Computed values

sodium thallide in Cmcm by r2SCAN → g(EF) 0.47 per eV per atom
Y5ZnTe4 in I4/m by r2SCAN+rVV10 → g(EF) 0.32 per eV per atom
Nb4Ru in C2/m by r2SCAN → g(EF) 0.71 per eV per atom
Y2Al3 in Immm by r2SCAN → g(EF) 0.58 per eV per atom
Nb2Ru5GaSi2 in P4/mbm by r2SCAN → g(EF) 0.29 per eV per atom
Mn2PtN in Pmmn by r2SCAN → g(EF) 0.30 per eV per atom
Hf4CuGa in P4/mcc by r2SCAN → g(EF) 1.06 per eV per atom
Y2MgSnC in P4/mmm by r2SCAN → g(EF) 0.094 per eV per atom
SrPd3CuB in P6/mmm by r2SCAN → g(EF) 0.23 per eV per atom
V2NiGe in P4/mmm by r2SCAN → g(EF) 0.47 per eV per atom
Zr2MnPt in P4/mmm by r2SCAN → g(EF) 0.74 per eV per atom
InGa2 in P6_3/mmc by r2SCAN → g(EF) 0.40 per eV per atom
Tl2Cu3Br8 in C2/m by r2SCAN+U+rVV10 → g(EF) 0.34 per eV per atom
La5Al2Se2 in Cmce by r2SCAN+rVV10 → g(EF) 0.92 per eV per atom
Y2Pd2In in P4/mbm by r2SCAN → g(EF) 0.51 per eV per atom
Y2ScCuAl3Ge2 in Amm2 by r2SCAN → g(EF) 0.40 per eV per atom
BaAu2Si2 in I4/mmm by r2SCAN → g(EF) 0.36 per eV per atom
Mg3AgZn2 in P4/mmm by r2SCAN → g(EF) 0.27 per eV per atom
Tc2As3 in P-1 by r2SCAN → g(EF) 0.31 per eV per atom
CaLa2N in R3m by r2SCAN+rVV10 → g(EF) 0.30 per eV per atom
Au2GaSn in Pmmn by r2SCAN → g(EF) 0.29 per eV per atom
Pd4Ag3 in I4/mmm by r2SCAN → g(EF) 0.56 per eV per atom
Sc4ZrZn in P4/mmm by r2SCAN → g(EF) 1.07 per eV per atom
Tb2Pt7In16 in Cmmm by r2SCAN → g(EF) 0.40 per eV per atom